* a-InGaZnO₄ obtained at a quenching rate of 270 K ps⁻¹, O atom (bonded to 1 In, 1 Ga and 2 Zn at 1.89 to 2.36 Å), quenched structure 1, no defects: LAK on r2SCAN geometries (remark: such values missed their lab check; a learned potential made the glass) quadrupole coupling C_Q of ¹⁷O -2.22 MHz
* amorphous In-Ga mixed oxide with a molar In-to-Ga ratio of 1:1, O atom (neighbours Ga at 1.89 Å (which has 4 O), In at 2.14 Å (6 O), Ga at 2.18 Å (5 O), In at 2.37 Å (6 O); 2.63 Å from the defect) at interstitial H (charge -1; as H on metal; nearest metals Ga at 1.8 Å, In at 2.0 Å, In at 2.7 Å, In at 3.1 Å and In at 3.4 Å): r2SCAN (remark: such values missed their lab check; a learned potential made the glass; usually not the lowest form at this charge; includes a lasting rearrangement of the glass) quadrupole coupling C_Q of ¹⁷O 1.76 MHz, field-gradient asymmetry η 0.67